Computed values

InAl₄As₄Sb (Imm2) was studied in PET-MAD-S 1.6+D3(BJ) (machine-learned potential), where its Hill shear modulus equals 33.80 GPa, its Young's modulus (Voigt–Reuss–Hill average) equals 86.09 GPa, its Poisson's ratio (Voigt–Reuss–Hill average) equals 0.274, its empirically estimated Vickers hardness equals 5.104 GPa, its longitudinal sound velocity v_l (polycrystalline) equals 5.018 km/s and its polycrystalline transverse sound velocity equals 2.802 km/s. Within HSE06, Ti₂RuB₂ (P4/mbm) is found to have a DOS near E_F (about ±0.2 eV) of 0.119 states/eV per atom.